harmonic transition-state theory on optB88-vdW//rev-vdW-DF2 predicts that CH₃CH(CH₃)OH* → CH₃CH(CH₂)OH* + H* on Ru(0001) precovered with 5.9 Cl/nm² (cell cross-section 1.02 nm^2) (remark: the same calculation in rev-vdW-DF2 missed its lab check on clean surfaces' barriers; any barrier to entering the layer is left out; may be too fast, as any rise to the separated fragments isn't counted) has a log10(s_r) at 300 °C, with s_r the reactive sticking coefficient without blocking by the layer of -1.8.

harmonic transition-state theory on r2SCAN+rVV10//rev-vdW-DF2 gives the reaction Rh(EtCp)(cod)* → Rh(cod)* + (EtCp)* on Rh(211) precovered with 7.9 NH per nm² (1.78 nm² cell, cod: 1,5-cyclooctadiene) (remark: the same calculation in rev-vdW-DF2 missed its lab check on clean surfaces' barriers; any barrier to entering the layer is left out; only an estimate, as no saddle converged; the slab's lower magnetic state isn't used; may be too fast, as any rise to the separated fragments isn't counted) a log10(s_r) at 300 °C, with s_r the reactive sticking coefficient without blocking by the layer of -2.6.